Q: What does rev-vdW-DF2 give for the reaction WO2Cl2* → WO2Cl* + Cl* on Si-terminated tetragonal WSi2(112) precovered with 12.9 O per nm² (1.24 nm² cell) (remark: this method missed its lab check on clean surfaces' barriers; the surface itself rearranges; the layer rearranges into a higher form than its reference, and a lower one may exist; may include a further rebuilding of the surface)?
A: The reverse activation energy relative to the separately adsorbed products is 2.19 eV.

Task: estimate the LAK on r2SCAN geometries result for an O atom (bonded to 2 In and 1 Ga; 3.65 Å from the defect) at an O vacancy holding one H (charge -1; as H on metal; the missing O was bonded to 1 In, 1 Ga and 2 Zn; nearest metals Ga at 1.8 Å, Zn at 1.8 Å, In at 2.4 Å, Zn at 2.4 Å and Ga at 2.6 Å) in amorphous oxide with a metal composition of In:Ga:Zn = 3:2:1 (remark: such values missed their lab check; a learned potential made the glass; it may ionize in a larger cell; metals trap two of the electrons, and in HSE06 such forms are almost never as stable as charge +1).
Answer: ¹⁷O NMR quadrupolar coupling parameter C_Q 3.23 MHz

Task: estimate the r2SCAN result for interstitial H next to interstitial H in zinc-blende GaSb in F-43m (charge 0, C1 but nearly Cs symmetry, local vibrational mode: the 3rd highest of 4, mainly a rattling of the whole H2 molecule).
Answer: harmonic frequency 599 cm^-1, ω_harm (64-site cell, 1 k-point) 614 cm^-1 and harmonic wavenumber with deuterium substituted for both of the defect's hydrogen atoms 426 cm^-1

Task: estimate the r2SCAN+rVV10 result for the band of the bend of OH bonded to two Hf and Mo (the lower in wavenumber of 2 such; one mode per cell) at the reacting site after the step O-H* + MoO2Cl2 → O-MoO2Cl* + HCl on (001) facet of monoclinic HfO2 hydroxylated to 7.6 bridging OH sites per nm² (cell area 1.1 nm²) (remark: such values missed their lab check in r2SCAN+rVV10; the product may have lower forms; less sure, as it couples to atoms that were held).
Answer: harmonic vibrational frequency 601 cm^-1

Task: estimate the HSE06 ΔSCF on r2SCAN geometries result for the chlorine–hydrogen complex (Cl_O–H_i) in cuprite Cu2O (charge 0, atom: Cl with 5 Cu at 2.19 to 2.77 Å, part of the defect) (remark: such values missed their lab check, which had only other elements).
Answer: Cl 2p core-level shift with respect to Cl_O in the +1 charge state -3.53 eV

Task: estimate the ωB97M-V/C-PCM//B3LYP-D4 result for hydrolysis of the Si–O bond in the SiO2 cluster model Si(OSiH3)(OH)2-OSiH3 by H2O in aqueous solution (pure water, 4 explicit water molecules added, via the associative pathway) (remark: this method missed its lab check).
Answer: ΔG‡ at 25 °C (maximum rise in G from the reactants or any prior minimum) 92.1 kJ mol⁻¹ and common logarithm of the transition-state theory (TST) rate per bond per second in pure water at 25 °C -3.3

Task: estimate the r2SCAN result for a single Ge impurity atom in amorphous BN with sp² bonding (charge state 0, averaged over the lowest-energy site in each cell) (remark: this method missed its lab check; the glass is a bond-switching model; the guest binds to a flaw of the glass in some cells).
Answer: distance from Ge to its nearest neighbor 2.01 Å

Q: What does rev-vdW-DF2 give for splitting of chemisorbed N(CH3)3 into adsorbed CH3N(CH2)CH3 and a hydrogen adatom on Al-terminated Ni2Al3(10-11)?
A: The breaking C-H bond distance at the TS is 1.51 Å, the rigid-slab imaginary frequency at the first-order saddle point, given as a positive number is 1389 cm^-1, the transition-state net Bader charge of the adsorbate is -0.82 e and the E_ZPE(TS) − E_ZPE(IS) is -0.21 eV.